r2SCAN meta-GGA gives Ga on Si's site next to a vacancy of C in 4H-SiC (P63mc) (4H polytype, charge -1, on the C site with 4 Si at 1.89 Å and the Si site with 4 C at 1.89 to 1.90 Å) (remark: such values missed their lab check; the frozen core may make Si's shifts 10 to 20% too large) an initial-state Si 2p binding-energy shift from the perfect crystal (one atom 3.3 Å from the defect's centre) of -0.50 eV and an initial-state Si 2p binding-energy shift from the perfect crystal (one atom 3.7 Å from the defect's centre) of -0.47 eV.